thermal ALD of WSi2 on Si-terminated tetragonal WSi2(112) from WBr5, then SiH4, doses: 10 Pa for 2 s then 100 Pa for 10 s, with 5 s purges | a mean-field microkinetic model on rev-vdW-DF2 (worse than guessing on published processes) (remark: this model missed its lab check; growth from the precursor alone may be false; some by-products' volatility is assumed; whether it grows is reversed if a metal atom can join or leave the film with one halogen; saturation is unsure, as dense layers rebuild the surface; no growth of WSi2; that may be false, as this functional puts deposition too far uphill) | net per-cycle Si growth at 100 °C: 0.00 atoms/nm² | net per-cycle W growth at 100 °C: 0.00 atoms/nm² | net per-cycle Si growth at 200 °C: 0.00 atoms/nm² | net per-cycle W growth at 200 °C: 0.00 atoms/nm²
thermal ALD of TaSi2 on Si-terminated TaSi2(10-12) from TaCp(CO)4, then SiHCl3, then H2, doses: 10 Pa for 2 s then 100 Pa for 10 s then 100 Pa for 10 s, with 5 s purges | a mean-field microkinetic model on optB88-vdW//rev-vdW-DF2 (worse than guessing on published processes) (remark: this model missed its lab check; the model has no sink for the precursor's carbon, so any that stays limits growth; saturation is unsure, as dense layers rebuild the surface; no growth of TaSi2, with solid SiC favoured; that may be false, as this functional puts deposition too far uphill) | net per-cycle Si growth at 100 °C: 0.00 atoms/nm² | net per-cycle Ta growth at 100 °C: 0.00 atoms/nm²
thermal ALD of TiSi2 on Si-terminated C54-TiSi2(111) from Ti(CH3)2Cp2, then Si2Cl6, then H2, doses: 10 Pa for 2 s then 100 Pa for 10 s then 100 Pa for 10 s, with 5 s purges | a mean-field microkinetic model on rev-vdW-DF2 (worse than guessing on published processes) (remark: this model missed its lab check; the model has no sink for the precursor's carbon, so any that stays limits growth; saturation is unsure, as dense layers rebuild the surface; no growth of TiSi2, with solid C favoured; that may be false, as this functional puts deposition too far uphill; not yet steady) | net per-cycle Si growth at 400 °C: 0.0083 atoms/nm² | net per-cycle Ti growth at 400 °C: 0.00 atoms/nm²
thermal ALD of TiSi on Si-terminated TiSi(210) (axes b < c < a) from TiCl4, then SiH3Cl, doses: 10 Pa for 2 s then 100 Pa for 10 s, with 5 s purges | a mean-field microkinetic model on RPBE//rev-vdW-DF2 (worse than guessing on published processes) (remark: this model missed its lab check; no growth of TiSi; that may be false, as this functional puts deposition too far uphill) | net per-cycle Si growth at 100 °C: 0.00 atoms/nm² | net per-cycle Ti growth at 100 °C: 0.00 atoms/nm² | net per-cycle Si growth at 200 °C: 0.00 atoms/nm² | net per-cycle Ti growth at 200 °C: 0.00 atoms/nm² | net per-cycle Si growth at 300 °C: 0.00 atoms/nm² | net per-cycle Ti growth at 300 °C: 0.00 atoms/nm²